Computed values

Mn3Cu3Se8 [R-3m] by hybrid DFT (HSE06) → calculated band gap 0.00 eV
AlLa2NaS5 [Cmc21] by DFT (r2SCAN) → calculated band gap 1.73 eV